First-principles data

Q: What does r2SCAN on HSE06 geometries give for Sc(Al)-V(Al) in wurtzite AlN (#186) (charge -2, spin 1/2, about C1 symmetry, nucleus: N with 3 Al at 1.87 to 1.89 Å, with the most spin)?
A: The quadrupolar coupling constant CQ for nitrogen-14 is 5.11 MHz and the net unpaired spin inside the atomic Voronoi polyhedron is 0.778 electrons.